Computed values

[PBE+D3(BJ)] InAlGa₂P₄ (010) surface in Cm, No. 8, 9.9 Å slab (remark: doubtful: it includes the strain energy of another functional's geometry): E_surf = 0.87 J m⁻²
[GGA-PBEsol] Y₂Sc₂Si₃ (112̄0) surface in P6̄m2, No. 187, 4.7 Å slab: E_surf = 1.11 J m⁻²